| crystal | symmetry | case | functional | remark | result |
|---|---|---|---|---|---|
| rhombohedral barium titanium oxide | - | nitrogen replacing oxygen (NO), each chemical potential set to the energy per atom of the pure element | r²SCAN with HSE06 band edges | not checked against measurements | formation energy with Fermi level in mid gap 4.98 eV; most stable charge with Fermi level in mid gap -1 e |
| tetragonal GaAlSb2 | P-4m2 | vanadium replacing gallium, ordered alloy, chemical potentials referenced to the elemental phases | rev-vdW-DF2 with HSE06 band edges | not checked against measurements | formation energy with Fermi level in mid gap 1.67 eV; most stable charge with Fermi level in mid gap 0.00 e |
| cubic gallium(III) phosphide | - | beryllium replacing gallium (BeGa), each chemical potential set to the energy per atom of the pure element | HSE06 | not checked against measurements | formation energy with Fermi level in mid gap 0.16 eV; most stable charge with Fermi level in mid gap -1 e; formation energy with Fermi level at valence band top (charge -1) 1.29 eV |
| monoclinic BiSbTe3 | P2/m | zinc replacing antimony (ZnSb), ordered alloy, chemical potentials referenced to the elemental phases | r²SCAN+rVV10 with HSE06 band edges | an unsure finite-size correction; not checked against measurements | formation energy with Fermi level in mid gap -0.29 eV; most stable charge with Fermi level in mid gap -1 e |
| zinc-blende cadmium telluride | - | gallium replacing cadmium (GaCd), each chemical potential set to the energy per atom of the pure element | r²SCAN+rVV10 with HSE06 band edges | not checked against measurements | formation energy with Fermi level in mid gap 0.38 eV; most stable charge with Fermi level in mid gap 1 e |
| luzonite Ga3AlAs4 | - | lead replacing gallium (PbGa), ordered alloy, chemical potentials referenced to the elemental phases | rev-vdW-DF2 with HSE06 band edges | not checked against measurements | formation energy with Fermi level in mid gap 1.79 eV; most stable charge with Fermi level in mid gap 1 e |
| MgZnSe2 | P-4m2 | interstitial Ni, an ordered alloy, with the pure elements as reservoirs | rev-vdW-DF2 with HSE06 band edges | a lower state may be missing; not checked against measurements | formation energy with Fermi level in mid gap 1.80 eV; most stable charge with Fermi level in mid gap 0.00 e |
| indium aluminum arsenide (InAl₃As₄) | P-43m, no. 215 | Bi at the Al position, ordered alloy, chemical potentials referenced to the elemental phases | r²SCAN with HSE06 band edges | not checked against measurements | formation energy with Fermi level in mid gap 2.59 eV; most stable charge with Fermi level in mid gap 0.00 e |
| cristobalite-like germanium diselenide | I-42d | rhodium replacing germanium (RhGe), each chemical potential set to the energy per atom of the pure element | r²SCAN+rVV10 with HSE06 band edges | not checked against measurements | formation energy with Fermi level in mid gap 1.42 eV; most stable charge with Fermi level in mid gap -1 e |
| Al7BN8 | Cm | interstitial Ag, an ordered alloy, with the pure elements as reservoirs | r²SCAN with HSE06 band edges | a lower state may be missing; not checked against measurements | formation energy with Fermi level in mid gap 4.75 eV; most stable charge with Fermi level in mid gap 1 e |
| zinc-blende ZnS | F-43m | interstitial B, with the pure elements as reservoirs | HSE06 | a lower state may be missing; not checked against measurements | formation energy with Fermi level in mid gap 4.31 eV; most stable charge with Fermi level in mid gap 1 e; formation energy with Fermi level at valence band top (charge +3) -0.17 eV; formation energy with Fermi level at valence band top (charge +1) 2.62 eV; formation energy with Fermi level at valence band top (charge 0) 4.84 eV; formation energy with Fermi level at valence band top (charge -1) 7.68 eV |
| cubic Sc2O3 | Ia-3 | Se on O's site, with the pure elements as reservoirs | r²SCAN with HSE06 band edges | not checked against measurements | formation energy with Fermi level in mid gap 6.24 eV; most stable charge with Fermi level in mid gap 0.00 e |